Formula; Symmetry; Case; Theory; Remark; Result
BaO8V2Zn2; P-3m1; -; PBE+U; -; net magnetization 0.00 Bohr magnetons per atom
ordered Sn0.5Si0.5O2; Cmmm; (001)-plane biaxial strain: -3%; PBEsol; without LO-TO splitting; top zone-centre optical mode 890 cm^-1
In3O6Sb; R3; -; HSE06@PBE; -; calculated Eg^dir 2.601 eV
NbRu2Ti; Fm-3m; -; PBE; -; bulk modulus 225 GPa